Relaxed structures from a DFT study of F on O's site next to In on Sn's site in SnO2 (P42/mnm)

They can include metastable forms, forms that only their symmetry keeps from distorting, and reference structures, such as a clean host or a free molecule. Many lattices were held, and may come from another functional. Learned potentials proposed many of the starting structures, and made any amorphous part.

A supercell with the defect (1 F, 1 In, 79 O and 39 Sn atoms, charge +1, net moment 1 μB), relaxed in HSE06:
120
Lattice="9.5191 -4.7596 -6.4013 -4.7596 -9.5191 6.4013 -9.5191 4.7596 -6.4013" pbc="T T T"
O 0.934 -0.882 -11.209
O 1.465 -3.258 -9.612
O -1.524 -1.502 -9.619
Sn -0.103 -0.099 -9.607
O -3.295 1.437 -9.613
O -3.85 -5.721 -7.993
O -0.905 -3.81 -8.019
O 3.843 -3.836 -8.005
Sn -2.409 -2.409 -7.989
Sn 2.401 -2.369 -8.007
O -3.844 -0.937 -8.005
O 0.924 -0.91 -8.027
O -5.675 0.925 -8.003
F -3.324 -8.084 -6.477
O -1.422 -6.173 -6.529
O 3.296 -6.217 -6.402
Sn -4.773 -4.771 -6.392
Sn 4.753 -4.767 -6.403
Sn 0.031 -4.727 -6.421
O -3.303 -3.324 -6.39
O 1.469 -3.274 -6.403
O 6.222 -3.322 -6.396
O -6.205 -1.466 -6.401
O -1.452 -1.462 -6.412
Sn -4.758 -0.01 -6.403
O -3.299 1.441 -6.409
O -8.051 1.501 -6.394
O -5.655 -8.591 -4.809
O -0.933 -8.628 -4.797
O 3.821 -8.611 -4.803
Sn 7.066 -7.21 -4.804
Sn -7.151 -7.133 -4.804
Sn 2.375 -7.137 -4.803
In -2.2 -6.956 -4.793
O -3.889 -5.713 -4.797
O 0.9 -5.686 -4.804
O 5.659 -5.71 -4.803
O -0.928 -3.857 -4.804
O -5.707 -3.84 -4.806
O 3.839 -3.832 -4.803
Sn -7.143 -2.372 -4.803
Sn -2.369 -2.379 -4.803
Sn 2.399 -2.359 -4.803
O -8.56 -0.881 -4.802
O -3.828 -0.927 -4.803
O 0.933 -0.905 -4.803
O -5.671 0.924 -4.802
Sn -7.106 2.398 -4.803
O -10.946 -1.418 -3.263
O -1.448 -10.959 -3.201
Sn 0.018 -9.515 -3.211
Sn 4.728 -9.546 -3.198
O -3.325 -8.084 -3.151
O 1.454 -8.05 -3.196
O 6.192 -8.108 -3.185
O -6.228 -6.229 -3.202
O 3.297 -6.217 -3.204
Sn -4.779 -4.76 -3.215
Sn 4.753 -4.767 -3.204
Sn -9.519 -4.747 -3.201
Sn 0.037 -4.722 -3.182
O -8.077 -3.285 -3.201
O -3.303 -3.32 -3.214
O 1.471 -3.27 -3.202
O -6.207 -1.466 -3.204
O -1.452 -1.462 -3.195
Sn -9.489 0.038 -3.214
Sn -4.757 -0.011 -3.203
O -3.298 1.441 -3.196
O -1.405 -6.156 -3.066
Sn -11.825 -2.3 -1.686
Sn 2.365 -11.907 -1.596
O 0.917 -10.436 -1.6
O -5.68 -8.603 -1.624
O -0.953 -8.597 -1.616
O 3.83 -8.613 -1.595
Sn -7.158 -7.144 -1.608
Sn 2.386 -7.133 -1.598
O -8.604 -5.673 -1.603
O -3.858 -5.726 -1.621
O 0.961 -5.643 -1.581
O -5.693 -3.852 -1.607
O -10.468 -3.829 -1.595
O -0.898 -3.802 -1.583
Sn -7.137 -2.373 -1.606
Sn -2.406 -2.407 -1.615
Sn 2.402 -2.366 -1.598
O -8.567 -0.888 -1.62
O -3.844 -0.937 -1.6
O 0.925 -0.907 -1.576
Sn -2.304 -7.06 -1.519
O -1.454 -10.96 -0.007
O 3.289 -10.987 -0.003
Sn -4.755 -9.515 -0.007
Sn 0 -9.509 -0.003
O -3.291 -8.048 -0.007
O 1.439 -8.044 -0.005
O -10.963 -6.202 -0.003
O -6.227 -6.242 -0.008
Sn -4.792 -4.787 -0.006
Sn -9.512 -4.749 0.006
Sn 0.033 -4.721 0.009
O -3.327 -3.351 -0.022
O -8.069 -3.29 -0.007
O -1.524 -1.499 0.014
Sn -0.097 -0.096 -0.001
O -1.427 -6.177 0.059
O 0.915 -10.437 1.599
O -5.671 -8.597 1.6
O -0.93 -8.592 1.598
Sn -7.148 -7.159 1.598
Sn -2.391 -7.143 1.599
O -8.581 -5.688 1.596
O -3.856 -5.697 1.598
O -0.912 -3.808 1.598
O -1.455 -10.958 3.203
Sn -4.755 -9.517 3.205
O -3.291 -8.049 3.214
O -6.226 -6.242 3.205
O -5.675 -8.604 4.824
